Relaxed structures from a DFT study of Cu substituting for Si at the coincidence interface of tetragonal WSi2(110) with Ti-terminated TiN(111)

They can include metastable forms and reference structures, such as a clean host or a free molecule. Learned potentials proposed many of the starting structures, and made any amorphous part.

A periodic cell (CuN27Si47Ti36W24), relaxed in r2SCAN with the first 30 atoms held:
135
Lattice="9.0291 0 0 4.4596 7.8509 0 1.1133 0.648 23.2139" pbc="T T T"
N 1.393 0.815 18.825
N 4.409 0.815 18.827
N 7.416 0.819 18.832
N 2.883 3.438 18.827
N 5.902 3.44 18.822
N 8.902 3.415 18.766
N 4.371 6.05 18.832
N 7.362 6.061 18.766
N 10.405 6.061 18.758
Ti 8.887 5.177 19.726
Ti 10.403 2.574 19.937
Ti 7.372 7.781 19.937
Ti 4.415 2.574 20.029
Ti 7.415 2.587 19.98
Ti 5.908 5.177 19.98
Ti 11.872 5.18 19.973
Ti 10.364 7.771 19.973
Ti 13.375 7.789 20.056
Si 8.938 2.495 22.19
Si 11.162 3.832 22.215
Si 6.611 3.853 22.22
Si 6.58 6.546 22.19
Si 11.195 6.52 22.194
Si 8.841 7.819 22.215
W 6.651 1.257 22.339
W 4.374 5.169 22.339
W 8.888 5.178 22.281
W 2.152 1.257 22.361
Si 4.374 2.55 22.499
Si 13.404 7.806 22.52
Si 6.67 1.264 1.341
W 8.918 2.572 1.343
Si 6.661 3.882 1.3
Si 11.166 3.879 1.343
Si 4.389 5.182 1.341
Si 8.895 5.181 1.297
W 6.637 6.491 1.342
Si 8.884 7.8 1.343
Si 2.143 1.252 1.398
W 4.42 2.577 1.371
W 11.135 6.486 1.374
Si 13.416 7.813 1.406
W 1.037 0.608 3.633
W 5.551 0.606 3.624
Si 3.299 1.924 3.644
Si 7.804 1.927 3.624
Si 5.529 3.222 3.639
Si 10.034 3.222 3.623
W 3.265 4.533 3.624
W 7.779 4.532 3.613
Si 5.526 5.841 3.624
Si 10.028 5.841 3.636
Si 7.754 7.139 3.623
Si 12.266 7.143 3.637
Si 2.167 1.265 5.907
Si 6.667 1.263 5.919
W 4.414 2.573 5.894
W 8.922 2.574 5.885
Si 6.66 3.88 5.896
Si 11.187 3.881 5.912
Si 4.388 5.178 5.919
Si 8.892 5.179 5.888
W 6.642 6.492 5.885
W 11.155 6.496 5.89
Si 8.897 7.816 5.912
Si 13.409 7.809 5.903
W 1.079 0.632 8.086
W 7.763 4.522 8.131
Si 10.048 5.852 8.135
W 5.554 0.616 8.185
Si 3.284 1.915 8.247
Si 7.817 1.902 8.216
Si 5.525 3.219 8.234
Si 10.05 3.223 8.183
W 3.276 4.531 8.185
Si 5.51 5.863 8.216
Si 12.274 7.148 8.179
Si 7.763 7.152 8.183
Si 8.916 5.193 10.223
Cu 13.375 7.789 10.224
W 8.915 2.651 10.406
W 6.705 6.448 10.406
W 11.069 6.446 10.402
Si 6.822 1.125 10.539
Si 1.974 1.153 10.546
W 4.404 2.567 10.455
Si 6.656 3.878 10.492
Si 11.182 3.892 10.508
Si 4.344 5.382 10.538
Si 8.904 7.806 10.508
Ti 7.372 2.561 12.731
Ti 10.434 2.555 12.746
Ti 5.864 5.152 12.731
Ti 8.873 5.169 12.702
Ti 7.372 7.818 12.746
Ti 13.383 7.794 12.68
Ti 11.907 5.168 12.786
Ti 10.37 7.809 12.786
Ti 4.395 2.564 13.008
N 8.909 1.684 13.892
N 7.379 4.3 13.888
N 10.4 4.301 13.892
N 5.861 6.922 13.892
N 8.872 6.926 13.892
N 11.891 6.926 13.899
N 2.881 1.681 13.97
N 5.917 1.683 13.968
N 4.382 4.321 13.967
Ti 1.4 0.82 15.109
Ti 7.412 0.817 15.119
Ti 8.899 3.439 15.062
Ti 4.366 6.048 15.12
Ti 7.382 6.047 15.062
Ti 10.381 6.047 15.078
Ti 4.398 0.785 15.16
Ti 2.851 3.443 15.16
Ti 5.921 3.451 15.16
N 8.884 5.176 16.324
N 7.411 2.547 16.363
N 10.402 2.545 16.363
N 4.396 2.563 16.401
N 5.871 5.193 16.363
N 11.909 5.195 16.365
N 7.346 7.795 16.363
N 10.395 7.797 16.365
N 13.385 7.795 16.362
Ti 2.903 1.694 17.649
Ti 8.919 1.697 17.602
Ti 7.371 4.295 17.567
Ti 10.421 4.301 17.566
Ti 5.875 6.924 17.602
Ti 8.882 6.944 17.567
Ti 11.88 6.919 17.614
Ti 5.901 1.69 17.659
Ti 4.381 4.304 17.659

A periodic cell (CuN27Si47Ti36W24), relaxed in r2SCAN with the first 30 atoms held:
135
Lattice="9.0291 0 0 4.4596 7.8509 0 1.1133 0.648 23.2139" pbc="T T T"
N 1.393 0.815 18.825
N 4.409 0.815 18.827
N 7.416 0.819 18.832
N 2.883 3.438 18.827
N 5.902 3.44 18.822
N 8.902 3.415 18.766
N 4.371 6.05 18.832
N 7.362 6.061 18.766
N 10.405 6.061 18.758
Ti 8.887 5.177 19.726
Ti 10.403 2.574 19.937
Ti 7.372 7.781 19.937
Ti 4.415 2.574 20.029
Ti 7.415 2.587 19.98
Ti 5.908 5.177 19.98
Ti 11.872 5.18 19.973
Ti 10.364 7.771 19.973
Ti 13.375 7.789 20.056
Si 8.938 2.495 22.19
Si 11.162 3.832 22.215
Si 6.611 3.853 22.22
Si 6.58 6.546 22.19
Si 11.195 6.52 22.194
Si 8.841 7.819 22.215
W 6.651 1.257 22.339
W 4.374 5.169 22.339
W 8.888 5.178 22.281
W 2.152 1.257 22.361
Si 4.374 2.55 22.499
Si 13.404 7.806 22.52
Si 6.658 1.27 1.341
W 8.905 2.577 1.342
Si 6.649 3.888 1.3
Si 11.153 3.884 1.34
Si 4.377 5.188 1.34
Si 8.882 5.187 1.296
W 6.624 6.496 1.341
Si 8.871 7.806 1.341
Si 2.131 1.258 1.398
W 4.408 2.583 1.372
W 11.123 6.491 1.373
Si 13.404 7.82 1.405
W 1.013 0.62 3.633
W 5.527 0.619 3.622
Si 3.275 1.936 3.643
Si 7.781 1.94 3.622
Si 5.505 3.234 3.639
Si 10.009 3.234 3.624
W 3.241 4.545 3.621
W 7.754 4.544 3.615
Si 5.503 5.853 3.622
Si 10.002 5.853 3.63
Si 7.731 7.151 3.62
Si 12.242 7.156 3.634
Si 2.127 1.281 5.901
Si 6.633 1.284 5.914
W 4.376 2.591 5.894
W 8.89 2.587 5.891
Si 6.626 3.897 5.899
Si 11.151 3.899 5.906
Si 4.354 5.196 5.907
Si 8.856 5.197 5.889
W 6.604 6.515 5.885
W 11.118 6.514 5.875
Si 8.858 7.832 5.912
Si 13.375 7.831 5.902
W 1.011 0.632 8.146
W 5.496 0.63 8.134
W 7.721 4.554 8.141
Si 10.001 5.875 8.131
Si 12.206 7.169 8.135
Si 3.244 1.946 8.228
Si 5.487 3.239 8.249
Si 10.005 3.247 8.178
W 3.225 4.567 8.152
Si 5.476 5.867 8.195
Si 7.727 7.181 8.194
Si 7.734 1.938 8.253
Si 8.864 5.249 10.227
Si 13.225 7.92 10.208
W 4.282 2.665 10.437
W 8.927 2.658 10.404
W 6.615 6.516 10.401
W 11.1 6.461 10.389
Si 2.054 1.235 10.525
Si 6.637 3.823 10.516
Si 11.106 3.95 10.492
Si 4.333 5.313 10.528
Si 8.963 7.894 10.54
Cu 6.643 1.272 10.641
Ti 10.462 2.564 12.744
Ti 5.874 5.163 12.732
Ti 8.9 5.165 12.695
Ti 7.382 7.819 12.743
Ti 13.421 7.787 12.666
Ti 7.426 2.584 12.779
Ti 11.932 5.157 12.775
Ti 10.389 7.77 12.821
Ti 4.443 2.536 12.98
N 8.933 1.681 13.899
N 7.4 4.306 13.896
N 10.423 4.297 13.897
N 5.885 6.917 13.901
N 8.887 6.916 13.899
N 11.911 6.917 13.911
N 2.906 1.679 13.965
N 5.952 1.67 13.964
N 4.404 4.305 13.959
Ti 1.411 0.819 15.106
Ti 7.426 0.814 15.123
Ti 2.877 3.434 15.149
Ti 8.927 3.436 15.075
Ti 4.379 6.045 15.116
Ti 7.395 6.044 15.061
Ti 10.398 6.029 15.088
Ti 4.421 0.79 15.16
Ti 5.931 3.437 15.159
N 8.895 5.175 16.329
N 7.423 2.546 16.367
N 10.417 2.543 16.365
N 4.407 2.561 16.401
N 5.88 5.189 16.364
N 11.921 5.187 16.365
N 7.358 7.794 16.364
N 10.404 7.792 16.369
N 13.399 7.791 16.363
Ti 2.907 1.693 17.646
Ti 8.924 1.693 17.603
Ti 7.377 4.293 17.569
Ti 10.426 4.299 17.569
Ti 5.88 6.922 17.604
Ti 8.888 6.943 17.57
Ti 11.885 6.919 17.613
Ti 5.905 1.689 17.662
Ti 4.385 4.302 17.658

A periodic cell (CuN27Si47Ti36W24), relaxed in r2SCAN with the first 30 atoms held:
135
Lattice="9.0291 0 0 4.4596 7.8509 0 1.1133 0.648 23.2139" pbc="T T T"
N 1.393 0.815 18.825
N 4.409 0.815 18.827
N 7.416 0.819 18.832
N 2.883 3.438 18.827
N 5.902 3.44 18.822
N 8.902 3.415 18.766
N 4.371 6.05 18.832
N 7.362 6.061 18.766
N 10.405 6.061 18.758
Ti 8.887 5.177 19.726
Ti 10.403 2.574 19.937
Ti 7.372 7.781 19.937
Ti 4.415 2.574 20.029
Ti 7.415 2.587 19.98
Ti 5.908 5.177 19.98
Ti 11.872 5.18 19.973
Ti 10.364 7.771 19.973
Ti 13.375 7.789 20.056
Si 8.938 2.495 22.19
Si 11.162 3.832 22.215
Si 6.611 3.853 22.22
Si 6.58 6.546 22.19
Si 11.195 6.52 22.194
Si 8.841 7.819 22.215
W 6.651 1.257 22.339
W 4.374 5.169 22.339
W 8.888 5.178 22.281
W 2.152 1.257 22.361
Si 4.374 2.55 22.499
Si 13.404 7.806 22.52
Si 6.671 1.263 1.344
W 8.917 2.571 1.338
Si 6.659 3.881 1.303
Si 11.165 3.878 1.345
Si 4.389 5.183 1.344
Si 8.894 5.181 1.297
W 6.635 6.49 1.338
Si 8.883 7.8 1.345
Si 2.142 1.251 1.405
W 4.42 2.577 1.367
W 11.134 6.486 1.371
Si 13.415 7.813 1.408
W 1.037 0.608 3.635
W 5.547 0.609 3.618
Si 3.298 1.925 3.647
Si 7.803 1.924 3.633
Si 5.529 3.222 3.643
Si 10.033 3.222 3.623
W 3.266 4.529 3.618
W 7.775 4.53 3.607
Si 5.523 5.841 3.633
Si 10.021 5.837 3.631
Si 7.753 7.138 3.623
Si 12.27 7.146 3.64
W 11.132 6.484 5.827
Si 6.674 1.24 5.938
Si 2.161 1.262 5.897
W 4.416 2.575 5.89
W 8.922 2.576 5.885
Si 6.66 3.881 5.897
Si 11.184 3.881 5.917
Si 4.371 5.198 5.938
Si 8.9 5.184 5.894
W 6.643 6.492 5.885
Si 8.895 7.815 5.917
Si 13.39 7.798 5.975
W 1.118 0.655 8.146
W 7.775 4.53 8.143
Si 10.133 5.902 8.134
Cu 12.282 7.154 8.104
W 5.507 0.652 8.2
Si 7.819 1.848 8.187
Si 3.296 1.923 8.23
Si 5.541 3.229 8.229
Si 10.046 3.243 8.18
W 3.282 4.473 8.199
Si 5.465 5.893 8.187
Si 7.778 7.14 8.18
Si 13.333 7.765 10.091
Si 8.929 5.202 10.21
W 8.921 2.586 10.404
W 6.65 6.487 10.404
W 11.107 6.47 10.448
Si 2.082 1.217 10.533
Si 6.723 1.183 10.524
W 4.418 2.576 10.471
Si 6.687 3.897 10.492
Si 11.163 3.904 10.507
Si 4.346 5.269 10.523
Si 8.903 7.785 10.507
Ti 13.399 7.803 12.626
Ti 7.372 2.564 12.735
Ti 5.866 5.151 12.735
Ti 8.87 5.168 12.694
Ti 10.436 2.559 12.752
Ti 11.909 5.177 12.788
Ti 7.376 7.818 12.751
Ti 10.379 7.806 12.789
Ti 4.397 2.565 13.014
N 8.912 1.685 13.889
N 7.383 4.302 13.893
N 10.401 4.304 13.896
N 5.863 6.925 13.889
N 8.875 6.926 13.896
N 11.897 6.93 13.903
N 2.878 1.68 13.97
N 5.922 1.683 13.97
N 4.384 4.326 13.969
Ti 1.4 0.82 15.105
Ti 7.417 0.818 15.117
Ti 8.9 3.441 15.063
Ti 7.383 6.047 15.063
Ti 10.378 6.045 15.079
Ti 4.369 6.053 15.118
Ti 4.4 0.793 15.161
Ti 2.858 3.442 15.162
Ti 5.922 3.452 15.16
N 8.886 5.177 16.324
N 7.413 2.548 16.363
N 10.403 2.546 16.362
N 4.397 2.564 16.402
N 5.872 5.195 16.363
N 11.91 5.196 16.364
N 7.348 7.795 16.362
N 10.396 7.797 16.364
N 13.387 7.796 16.361
Ti 8.919 1.695 17.6
Ti 7.372 4.295 17.567
Ti 10.423 4.301 17.568
Ti 5.874 6.925 17.601
Ti 8.883 6.945 17.568
Ti 11.881 6.92 17.613
Ti 2.902 1.694 17.651
Ti 5.901 1.691 17.659
Ti 4.381 4.303 17.659

A periodic cell (CuN27Si47Ti36W24), relaxed in r2SCAN with the first 30 atoms held:
135
Lattice="9.0291 0 0 4.4596 7.8509 0 1.1133 0.648 23.2139" pbc="T T T"
N 1.393 0.815 18.825
N 4.409 0.815 18.827
N 7.416 0.819 18.832
N 2.883 3.438 18.827
N 5.902 3.44 18.822
N 8.902 3.415 18.766
N 4.371 6.05 18.832
N 7.362 6.061 18.766
N 10.405 6.061 18.758
Ti 8.887 5.177 19.726
Ti 10.403 2.574 19.937
Ti 7.372 7.781 19.937
Ti 4.415 2.574 20.029
Ti 7.415 2.587 19.98
Ti 5.908 5.177 19.98
Ti 11.872 5.18 19.973
Ti 10.364 7.771 19.973
Ti 13.375 7.789 20.056
Si 8.938 2.495 22.19
Si 11.162 3.832 22.215
Si 6.611 3.853 22.22
Si 6.58 6.546 22.19
Si 11.195 6.52 22.194
Si 8.841 7.819 22.215
W 6.651 1.257 22.339
W 4.374 5.169 22.339
W 8.888 5.178 22.281
W 2.152 1.257 22.361
Si 4.374 2.55 22.499
Si 13.404 7.806 22.52
Si 6.666 1.271 1.339
W 8.914 2.578 1.341
Si 6.657 3.889 1.3
Si 11.162 3.885 1.34
Si 4.386 5.19 1.34
Si 8.89 5.189 1.295
W 6.632 6.498 1.342
Si 8.879 7.807 1.341
Si 2.139 1.259 1.398
W 4.416 2.584 1.371
W 11.131 6.493 1.374
Si 13.412 7.821 1.405
W 1.029 0.623 3.633
W 5.541 0.621 3.622
Si 3.29 1.938 3.643
Si 7.796 1.942 3.621
Si 5.52 3.236 3.638
Si 10.026 3.237 3.619
W 3.257 4.547 3.62
W 7.771 4.546 3.613
Si 5.52 5.856 3.626
Si 10.017 5.855 3.631
Si 7.746 7.153 3.62
Si 12.257 7.158 3.633
Si 2.154 1.284 5.907
Si 6.653 1.286 5.911
W 4.399 2.595 5.893
W 8.914 2.593 5.884
Si 6.651 3.904 5.891
Si 11.171 3.901 5.908
Si 4.373 5.198 5.904
Si 8.88 5.204 5.892
W 6.628 6.518 5.892
W 11.141 6.517 5.875
Si 8.878 7.835 5.914
Si 13.402 7.834 5.896
W 1.037 0.653 8.141
W 5.551 0.651 8.131
W 7.761 4.549 8.144
Si 10.033 5.895 8.135
Si 12.249 7.171 8.127
Si 7.779 1.945 8.191
Si 5.514 3.255 8.223
Si 10.033 3.254 8.19
W 3.247 4.567 8.152
Si 5.505 5.87 8.178
Si 3.287 1.941 8.256
Si 7.767 7.2 8.255
Si 8.882 5.368 10.213
Si 13.356 7.85 10.215
W 8.904 2.603 10.399
W 4.382 2.71 10.444
W 6.564 6.508 10.401
W 11.181 6.492 10.385
Si 2.175 1.22 10.532
Si 6.59 1.197 10.549
Si 6.689 3.928 10.494
Si 11.118 3.95 10.498
Si 4.347 5.289 10.519
Cu 8.882 7.848 10.638
Ti 7.381 2.563 12.73
Ti 10.435 2.559 12.739
Ti 5.865 5.139 12.735
Ti 8.887 5.171 12.675
Ti 13.398 7.793 12.683
Ti 11.921 5.149 12.777
Ti 7.351 7.794 12.782
Ti 10.414 7.784 12.821
Ti 4.403 2.523 12.991
N 8.917 1.682 13.898
N 7.387 4.299 13.888
N 10.407 4.295 13.891
N 5.862 6.911 13.908
N 8.877 6.917 13.889
N 11.906 6.912 13.918
N 2.879 1.669 13.968
N 5.931 1.67 13.969
N 4.387 4.298 13.963
Ti 1.402 0.818 15.117
Ti 7.42 0.815 15.128
Ti 8.906 3.432 15.061
Ti 4.37 6.034 15.12
Ti 7.388 6.038 15.069
Ti 10.38 6.033 15.079
Ti 4.405 0.781 15.163
Ti 2.86 3.427 15.152
Ti 5.919 3.433 15.153
N 8.888 5.169 16.326
N 7.415 2.545 16.365
N 10.405 2.542 16.365
N 4.399 2.558 16.4
N 5.873 5.184 16.366
N 11.913 5.184 16.366
N 7.35 7.789 16.367
N 10.398 7.789 16.369
N 13.389 7.787 16.366
Ti 2.905 1.692 17.648
Ti 8.921 1.694 17.603
Ti 7.373 4.293 17.565
Ti 10.423 4.299 17.565
Ti 5.875 6.922 17.605
Ti 8.885 6.941 17.57
Ti 11.882 6.917 17.615
Ti 5.902 1.688 17.661
Ti 4.383 4.3 17.66

A periodic cell (CuN27Si47Ti36W24), relaxed in r2SCAN with the first 30 atoms held:
135
Lattice="9.0291 0 0 4.4596 7.8509 0 1.1133 0.648 23.2139" pbc="T T T"
N 1.393 0.815 18.825
N 4.409 0.815 18.827
N 7.416 0.819 18.832
N 2.883 3.438 18.827
N 5.902 3.44 18.822
N 8.902 3.415 18.766
N 4.371 6.05 18.832
N 7.362 6.061 18.766
N 10.405 6.061 18.758
Ti 8.887 5.177 19.726
Ti 10.403 2.574 19.937
Ti 7.372 7.781 19.937
Ti 4.415 2.574 20.029
Ti 7.415 2.587 19.98
Ti 5.908 5.177 19.98
Ti 11.872 5.18 19.973
Ti 10.364 7.771 19.973
Ti 13.375 7.789 20.056
Si 8.938 2.495 22.19
Si 11.162 3.832 22.215
Si 6.611 3.853 22.22
Si 6.58 6.546 22.19
Si 11.195 6.52 22.194
Si 8.841 7.819 22.215
W 6.651 1.257 22.339
W 4.374 5.169 22.339
W 8.888 5.178 22.281
W 2.152 1.257 22.361
Si 4.374 2.55 22.499
Si 13.404 7.806 22.52
Si 6.664 1.261 1.345
W 8.911 2.568 1.338
Si 6.655 3.88 1.308
Si 11.158 3.876 1.345
Si 4.382 5.18 1.345
Si 8.887 5.178 1.3
W 6.629 6.488 1.338
Si 8.876 7.797 1.345
Si 2.138 1.25 1.4
W 4.413 2.575 1.369
W 11.127 6.482 1.371
Si 13.409 7.811 1.405
W 1.026 0.604 3.627
W 5.535 0.604 3.619
Si 3.283 1.918 3.647
Si 7.791 1.922 3.625
Si 5.514 3.216 3.643
Si 10.021 3.22 3.631
W 3.253 4.525 3.619
W 7.763 4.525 3.614
Si 5.513 5.836 3.625
Si 10.007 5.832 3.636
Si 7.744 7.133 3.63
Si 12.256 7.141 3.634
W 11.153 6.499 5.827
Si 2.145 1.256 5.905
Si 6.643 1.254 5.915
W 4.386 2.561 5.889
W 8.908 2.557 5.885
Si 6.643 3.874 5.889
Si 11.154 3.895 5.939
Si 4.365 5.169 5.915
W 6.616 6.494 5.885
Si 8.889 7.787 5.939
Si 13.385 7.798 5.903
Si 8.894 5.184 5.967
W 1.025 0.604 8.143
W 7.681 4.478 8.147
Cu 9.998 5.827 8.104
Si 12.149 7.079 8.129
W 5.518 0.661 8.199
Si 3.257 1.904 8.235
Si 7.782 1.892 8.18
Si 5.501 3.21 8.227
Si 10.009 3.286 8.185
W 3.293 4.483 8.198
Si 5.481 5.844 8.179
Si 7.795 7.091 8.185
Si 8.949 5.217 10.107
Si 13.353 7.78 10.196
W 8.905 2.568 10.405
W 6.625 6.485 10.405
W 11.157 6.501 10.447
Si 2.08 1.218 10.523
Si 6.698 1.205 10.531
W 4.382 2.558 10.473
Si 6.679 3.895 10.502
Si 11.137 3.925 10.497
Si 4.35 5.24 10.53
Si 8.907 7.757 10.497
Ti 8.884 5.175 12.642
Ti 7.385 2.57 12.741
Ti 10.449 2.567 12.746
Ti 5.877 5.161 12.741
Ti 7.388 7.826 12.746
Ti 13.408 7.809 12.678
Ti 11.915 5.182 12.79
Ti 10.385 7.81 12.791
Ti 4.407 2.57 13.015
N 8.922 1.694 13.896
N 7.397 4.311 13.884
N 10.406 4.308 13.889
N 5.875 6.929 13.896
N 8.881 6.928 13.889
N 11.902 6.933 13.917
N 2.888 1.686 13.972
N 5.931 1.688 13.971
N 4.392 4.331 13.97
Ti 1.411 0.826 15.111
Ti 7.418 0.823 15.125
Ti 8.909 3.446 15.057
Ti 10.381 6.048 15.07
Ti 4.374 6.051 15.125
Ti 7.392 6.053 15.056
Ti 4.408 0.797 15.159
Ti 2.865 3.447 15.159
Ti 5.924 3.453 15.161
N 8.891 5.18 16.321
N 10.407 2.55 16.362
N 4.402 2.567 16.402
N 7.418 2.551 16.364
N 5.878 5.197 16.364
N 11.912 5.198 16.365
N 7.353 7.797 16.362
N 10.399 7.798 16.365
N 13.392 7.799 16.365
Ti 2.905 1.696 17.649
Ti 8.921 1.696 17.602
Ti 7.374 4.297 17.566
Ti 10.424 4.303 17.567
Ti 5.876 6.926 17.603
Ti 8.885 6.946 17.567
Ti 11.883 6.92 17.614
Ti 5.903 1.692 17.661
Ti 4.383 4.304 17.661

A periodic cell (CuN27Si47Ti36W24), relaxed in r2SCAN with the first 30 atoms held:
135
Lattice="9.0291 0 0 4.4596 7.8509 0 1.1133 0.648 23.2139" pbc="T T T"
N 1.393 0.815 18.825
N 4.409 0.815 18.827
N 7.416 0.819 18.832
N 2.883 3.438 18.827
N 5.902 3.44 18.822
N 8.902 3.415 18.766
N 4.371 6.05 18.832
N 7.362 6.061 18.766
N 10.405 6.061 18.758
Ti 8.887 5.177 19.726
Ti 10.403 2.574 19.937
Ti 7.372 7.781 19.937
Ti 4.415 2.574 20.029
Ti 7.415 2.587 19.98
Ti 5.908 5.177 19.98
Ti 11.872 5.18 19.973
Ti 10.364 7.771 19.973
Ti 13.375 7.789 20.056
Si 8.938 2.495 22.19
Si 11.162 3.832 22.215
Si 6.611 3.853 22.22
Si 6.58 6.546 22.19
Si 11.195 6.52 22.194
Si 8.841 7.819 22.215
W 6.651 1.257 22.339
W 4.374 5.169 22.339
W 8.888 5.178 22.281
W 2.152 1.257 22.361
Si 4.374 2.55 22.499
Si 13.404 7.806 22.52
Si 6.664 1.26 1.342
W 8.911 2.568 1.342
Si 6.656 3.878 1.3
Si 11.16 3.875 1.341
Si 4.383 5.179 1.342
Si 8.889 5.178 1.298
W 6.63 6.487 1.342
Si 8.878 7.797 1.341
Si 2.137 1.248 1.398
W 4.414 2.574 1.372
W 11.129 6.482 1.374
Si 13.41 7.81 1.406
W 1.026 0.601 3.632
W 5.54 0.599 3.624
Si 3.287 1.917 3.644
Si 7.793 1.922 3.624
Si 5.517 3.215 3.639
Si 10.023 3.217 3.622
W 3.253 4.527 3.624
W 7.768 4.525 3.614
Si 5.516 5.834 3.624
Si 10.015 5.834 3.633
Si 7.744 7.132 3.622
Si 12.253 7.136 3.638
Si 2.149 1.255 5.904
Si 6.646 1.252 5.909
W 4.393 2.561 5.894
W 8.911 2.557 5.886
Si 6.642 3.87 5.899
Si 11.166 3.87 5.92
Si 4.368 5.166 5.909
Si 8.879 5.172 5.894
W 6.621 6.491 5.886
W 11.134 6.485 5.891
Si 8.877 7.804 5.92
Si 13.397 7.802 5.896
W 1.039 0.609 8.132
W 7.725 4.5 8.087
Si 12.24 7.128 8.13
W 5.529 0.604 8.187
Si 3.277 1.912 8.24
Si 7.783 1.909 8.184
Si 5.518 3.216 8.242
Si 10.015 3.229 8.212
W 3.252 4.515 8.186
Si 5.5 5.831 8.184
Si 10.014 5.833 8.182
Si 7.751 7.119 8.212
Cu 8.915 5.193 10.235
Si 13.373 7.788 10.211
W 8.914 2.503 10.406
W 6.576 6.521 10.406
W 11.2 6.523 10.396
Si 2.115 1.235 10.523
Si 6.69 1.211 10.531
W 4.402 2.567 10.46
Si 6.788 3.955 10.506
Si 11.06 3.975 10.505
Si 4.354 5.225 10.53
Si 8.916 7.66 10.505
Ti 7.387 2.567 12.735
Ti 10.45 2.559 12.743
Ti 5.876 5.162 12.735
Ti 8.905 5.188 12.693
Ti 7.383 7.829 12.743
Ti 13.407 7.808 12.683
Ti 11.928 5.179 12.79
Ti 10.39 7.821 12.791
Ti 4.405 2.569 13.012
N 8.923 1.695 13.898
N 7.403 4.314 13.876
N 10.411 4.309 13.883
N 5.877 6.929 13.898
N 8.885 6.931 13.883
N 11.904 6.933 13.911
N 2.893 1.688 13.975
N 5.927 1.691 13.972
N 4.394 4.326 13.971
Ti 1.411 0.826 15.11
Ti 7.42 0.825 15.12
Ti 8.914 3.443 15.064
Ti 10.386 6.05 15.079
Ti 4.377 6.051 15.121
Ti 7.392 6.057 15.064
Ti 4.409 0.787 15.158
Ti 2.858 3.452 15.159
Ti 5.928 3.455 15.159
N 8.892 5.18 16.324
N 10.408 2.549 16.364
N 4.403 2.567 16.401
N 7.418 2.551 16.363
N 5.878 5.197 16.363
N 11.915 5.198 16.366
N 7.353 7.798 16.364
N 10.4 7.8 16.366
N 13.392 7.799 16.364
Ti 2.906 1.696 17.647
Ti 8.921 1.698 17.601
Ti 7.374 4.296 17.565
Ti 10.424 4.303 17.569
Ti 5.878 6.925 17.601
Ti 8.886 6.945 17.569
Ti 11.882 6.92 17.612
Ti 5.903 1.692 17.661
Ti 4.383 4.305 17.661

A periodic cell (CuN27Si47Ti36W24), relaxed in r2SCAN with the first 30 atoms held:
135
Lattice="9.0291 0 0 4.4596 7.8509 0 1.1133 0.648 23.2139" pbc="T T T"
N 1.393 0.815 18.825
N 4.409 0.815 18.827
N 7.416 0.819 18.832
N 2.883 3.438 18.827
N 5.902 3.44 18.822
N 8.902 3.415 18.766
N 4.371 6.05 18.832
N 7.362 6.061 18.766
N 10.405 6.061 18.758
Ti 8.887 5.177 19.726
Ti 10.403 2.574 19.937
Ti 7.372 7.781 19.937
Ti 4.415 2.574 20.029
Ti 7.415 2.587 19.98
Ti 5.908 5.177 19.98
Ti 11.872 5.18 19.973
Ti 10.364 7.771 19.973
Ti 13.375 7.789 20.056
Si 8.938 2.495 22.19
Si 11.162 3.832 22.215
Si 6.611 3.853 22.22
Si 6.58 6.546 22.19
Si 11.195 6.52 22.194
Si 8.841 7.819 22.215
W 6.651 1.257 22.339
W 4.374 5.169 22.339
W 8.888 5.178 22.281
W 2.152 1.257 22.361
Si 4.374 2.55 22.499
Si 13.404 7.806 22.52
Si 6.663 1.259 1.339
W 8.91 2.567 1.34
Si 6.654 3.877 1.298
Si 11.159 3.874 1.34
Si 4.382 5.178 1.339
Si 8.887 5.177 1.295
W 6.629 6.486 1.34
Si 8.876 7.796 1.34
Si 2.136 1.248 1.397
W 4.413 2.573 1.371
W 11.128 6.482 1.372
Si 13.409 7.81 1.403
W 1.023 0.6 3.629
W 5.536 0.599 3.621
Si 3.285 1.917 3.644
Si 7.79 1.919 3.62
Si 5.514 3.214 3.636
Si 10.019 3.215 3.619
W 3.251 4.525 3.621
W 7.764 4.523 3.612
Si 5.512 5.832 3.62
Si 10.012 5.832 3.628
Si 7.74 7.13 3.619
Si 12.251 7.135 3.632
Si 2.143 1.251 5.894
Si 6.644 1.254 5.913
W 4.39 2.56 5.896
W 8.906 2.555 5.883
Si 6.635 3.866 5.889
Si 11.165 3.87 5.907
Si 4.368 5.164 5.913
Si 8.875 5.17 5.886
W 6.617 6.489 5.883
W 11.133 6.485 5.874
Si 8.875 7.804 5.907
Si 13.391 7.799 5.892
W 1.025 0.601 8.128
W 7.76 4.521 8.088
Si 10.011 5.832 8.142
Si 12.234 7.124 8.124
W 5.535 0.59 8.171
Si 3.271 1.909 8.214
Si 7.769 1.921 8.202
Si 10.027 3.209 8.182
W 3.243 4.528 8.17
Si 5.504 5.813 8.202
Si 7.739 7.14 8.182
Si 5.525 3.22 8.303
Si 8.796 5.124 10.229
Si 13.345 7.772 10.207
W 4.299 2.507 10.438
W 8.934 2.528 10.401
W 6.607 6.527 10.401
W 11.115 6.474 10.386
Si 2.087 1.219 10.513
Si 6.672 1.284 10.543
Si 11.119 3.918 10.503
Si 4.408 5.174 10.542
Si 8.894 7.74 10.503
Cu 6.665 3.884 10.612
Ti 10.457 2.566 12.745
Ti 8.89 5.178 12.69
Ti 7.393 7.831 12.745
Ti 13.411 7.81 12.675
Ti 7.42 2.552 12.782
Ti 5.88 5.198 12.781
Ti 11.92 5.178 12.78
Ti 10.385 7.814 12.78
Ti 4.425 2.58 12.992
N 8.933 1.689 13.908
N 7.394 4.308 13.886
N 10.415 4.308 13.895
N 5.877 6.94 13.908
N 8.886 6.934 13.895
N 11.904 6.934 13.907
N 2.905 1.696 13.966
N 5.934 1.688 13.968
N 4.395 4.333 13.967
Ti 1.415 0.829 15.11
Ti 7.421 0.818 15.124
Ti 8.914 3.45 15.071
Ti 4.372 6.056 15.125
Ti 7.399 6.053 15.07
Ti 10.39 6.052 15.078
Ti 4.415 0.8 15.155
Ti 2.873 3.451 15.155
Ti 5.927 3.454 15.165
N 8.896 5.182 16.329
N 4.404 2.568 16.403
N 7.42 2.552 16.367
N 10.414 2.551 16.365
N 5.88 5.198 16.367
N 11.915 5.199 16.366
N 7.358 7.802 16.366
N 10.402 7.799 16.366
N 13.395 7.801 16.366
Ti 2.907 1.697 17.649
Ti 8.923 1.698 17.604
Ti 7.375 4.297 17.573
Ti 10.424 4.303 17.565
Ti 5.878 6.926 17.604
Ti 8.886 6.946 17.566
Ti 11.884 6.921 17.616
Ti 5.904 1.692 17.661
Ti 4.384 4.305 17.661
